r2SCAN with semicore states run on non-crystalline In–Ga–Zn oxide with [In]:[Ga]:[Zn] = 1:2:1, Ga atom (bonded to 5 O at 1.84 to 2.22 Å), melt-quench model no. 3, without defects (remark: such values missed their lab check; a learned potential made the glass) finished: gallium-71 quadrupolar coupling C_Q = 19.6 MHz
LAK on r2SCAN geometries run on amorphous InGaZnO4 (cooled at 270 K/ps), Ga atom (bonded to 4 O; 3.15 Å from the defect) at interstitial H (charge -1; as a hydroxyl; nearest metals Zn at 2.4 Å, Zn at 2.5 Å, In at 2.7 Å, In at 2.8 Å and Ga at 3.2 Å) (remark: such values missed their lab check; a learned potential made the glass; metals trap two of the electrons, and in HSE06 such forms are almost never as stable as charge +1) finished: gallium-71 quadrupolar coupling C_Q = 15.8 MHz
LAK on r2SCAN geometries run on amorphous oxide of Ga and Zn in the atomic ratio 5:1, Ga atom (with a share of the trapped electrons; neighbours O at 1.83, 1.88 and 1.98 Å; nearest metal Ga at 2.44 Å; 1.7 Å from the defect) at an O vacancy holding one H (charge -1; as H on metal; the missing O was bonded to 3 Ga; nearest metals Ga at 1.5 Å, Ga at 1.7 Å, Ga at 1.9 Å, Ga at 3.3 Å and Ga at 3.5 Å) (remark: such values missed their lab check; a learned potential made the glass; metals trap two of the electrons, and in HSE06 such forms are almost never as stable as charge +1) finished: gallium-71 quadrupolar coupling C_Q = 27.9 MHz, quadrupole asymmetry parameter η = 0.64
LAK on r2SCAN geometries run on non-crystalline In–Ga–Zn oxide with [In]:[Ga]:[Zn] = 5:1:3, Ga atom (bonded to 4 O at 1.79 to 1.93 Å), melt-quench model no. 4, without defects (remark: such values missed their lab check; a learned potential made the glass) finished: gallium-71 quadrupolar coupling C_Q = -20.7 MHz
HSE06 on r2SCAN geometries run on non-crystalline In–Ga–Zn oxide with [In]:[Ga]:[Zn] = 1:3:6, Ga atom (bonded to 4 O and 1 H; to 4 O without the defect; 1.90 Å from the defect) at an O vacancy holding one H (charge -1; as H on metal; the missing O was bonded to 2 Ga and 2 Zn; nearest metals Ga at 1.3 Å, Zn at 1.8 Å, Zn at 2.0 Å, Zn at 3.1 Å and Ga at 3.6 Å) (remark: such values missed their lab check; a learned potential made the glass; metals trap two of the electrons, and in HSE06 such forms are almost never as stable as charge +1; includes a lasting rearrangement of the glass) finished: gallium-71 quadrupolar coupling C_Q = 14.4 MHz
r2SCAN run on Ga₂O₃ in the amorphous phase, Ga atom (bonded to 6 O; 3.98 Å from the defect) at interstitial H (charge -1; as H on metal; nearest metals Ga at 1.6 Å, Ga at 2.8 Å, Ga at 2.9 Å, Ga at 3.0 Å and Ga at 3.2 Å) (remark: such values missed their lab check; a learned potential made the glass; usually not the lowest form at this charge) finished: gallium-71 quadrupolar coupling C_Q = -22.7 MHz, quadrupole asymmetry parameter η = 0.47
HSE06 on r2SCAN geometries run on amorphous oxide of Ga and Zn in the atomic ratio 2:1, Ga atom (bonded to 4 O; 3.77 Å from the defect) at interstitial H (charge -1; as H on metal; nearest metals Zn at 1.6 Å, Zn at 1.7 Å, Zn at 2.4 Å, Zn at 2.8 Å and Ga at 3.5 Å) (remark: such values missed their lab check; a learned potential made the glass; usually not the lowest form at this charge; includes a lasting rearrangement of the glass) finished: gallium-71 quadrupolar coupling C_Q = 23.1 MHz
LAK on r2SCAN geometries run on non-crystalline In–Ga–Zn oxide with [In]:[Ga]:[Zn] = 1:1:2, Ga atom (bonded to 4 O; 3.56 Å from the defect) at an O vacancy holding two H (charge +2; as one H on metal and a hydroxyl; the missing O was bonded to 1 In, 1 Ga and 2 Zn; nearest metals In at 2.0 Å, Zn at 2.2 Å, Zn at 2.4 Å, Ga at 2.6 Å and Zn at 3.5 Å) (remark: such values missed their lab check; a learned potential made the glass; includes a lasting rearrangement of the glass) finished: gallium-71 quadrupolar coupling C_Q = 26.0 MHz
r2SCAN run on amorphous oxide of In and Ga in the atomic ratio 1:1, Ga atom (bonded to 4 O; to 5 O without the defect; 2.34 Å from the defect) at interstitial H (charge +1; as a hydroxyl; nearest metals Ga at 2.3 Å, Ga at 2.3 Å, Ga at 2.5 Å, Ga at 2.9 Å and In at 3.2 Å) (remark: such values missed their lab check; a learned potential made the glass) finished: gallium-71 quadrupolar coupling C_Q = 22.3 MHz, quadrupole asymmetry parameter η = 0.58
r2SCAN with semicore states run on non-crystalline In–Ga–Zn oxide with [In]:[Ga]:[Zn] = 2:1:1, Ga atom (bonded to 4 O at 1.83 to 1.88 Å), melt-quench model no. 2, without defects (remark: such values missed their lab check; a learned potential made the glass) finished: gallium-71 quadrupolar coupling C_Q = 12.0 MHz
r2SCAN run on non-crystalline In–Ga–Zn oxide with [In]:[Ga]:[Zn] = 2:2:1, Ga atom (bonded to 4 O at 1.82 to 1.89 Å), melt-quench model no. 5, without defects (remark: such values missed their lab check; a learned potential made the glass) finished: gallium-71 quadrupolar coupling C_Q = 15.2 MHz, quadrupole asymmetry parameter η = 0.53
r2SCAN run on non-crystalline In–Ga–Zn oxide with [In]:[Ga]:[Zn] = 1:3:2, Ga atom (bonded to 4 O; 3.18 Å from the defect) at interstitial H (charge +1; as a hydroxyl; nearest metals Zn at 2.5 Å, In at 2.7 Å, Zn at 2.8 Å, Ga at 3.0 Å and Zn at 3.0 Å) (remark: such values missed their lab check; a learned potential made the glass) finished: gallium-71 quadrupolar coupling C_Q = -19.1 MHz, quadrupole asymmetry parameter η = 0.87